DFT results

C10H8ClP3 (P-1)
functional: mBEEF
mean electron mass: 2.77 m_e

scandium silver rhenium selenide Sc3Ag3ReSe8 (R-3m)
functional: DFT-r2SCAN
remark: doubtful
mean electron mass: 0.74 m_e

potassium yttrium indium chloride (KYIn<sub>2</sub>Cl<sub>6</sub>) (R3), +4.5% shear strain between [1-100] and [0001]
functional: DFT-HSE06
remark: doubtful: two programs disagree under PBEsol
mean electron mass: 0.89 m_e

silver aluminum bismuth oxide (Ag<sub>2</sub>AlBiO<sub>4</sub>) (P2/m)
functional: TASK
mean electron mass: 0.71 m_e

PbBiSe2F (P4/nmm), on the lattice of BaBiSe2F
functional: DFT-r2SCAN
mean electron mass: 0.19 m_e

RaAg<sub>2</sub>SiS<sub>4</sub> (I222), +3.6% shear strain between [010] and [001]
functional: DFT-HSE06
mean electron mass: 0.25 m_e

RaAgSF (P4/nmm), +1.5% uniaxial strain along [001]
functional: DFT-PBEsol
mean electron mass: 0.26 m_e

calomel (mercurous chloride)
functional: HSE06+D3
mean electron mass: 0.62 m_e

BeCu<sub>2</sub>SiS<sub>4</sub> (Aem2)
functional: DFT-PBEsol
mean electron mass: 0.46 m_e

zinc titanium bromide (ZnTiBr<sub>6</sub>) (R-3)
functional: DFT-PBEsol
remark: doubtful
mean electron mass: 1.35 m_e

trirutile zinc tantalate
functional: TASK
remark: doubtful
mean electron mass: 2.70 m_e

CsPF4 (C2)
functional: DFT-PBEsol
mean electron mass: 1.40 m_e

Br (Cmce)
functional: r2SCAN+D3(BJ)
remark: doubtful
mean electron mass: 1.42 m_e

GeS2 (P42/nmc), at 1 GPa
functional: HSE06+D3
mean electron mass: 0.25 m_e

Ga2Sb2Te5Se (P1)
functional: DFT-PBEsol
mean electron mass: 0.39 m_e

C<sub>4</sub>H<sub>20</sub>Cl<sub>6</sub>Ir<sub>2</sub>O<sub>6</sub> (P-1), -1.5% uniaxial strain along [100]
functional: rVV10
remark: doubtful
mean electron mass: 3.42 m_e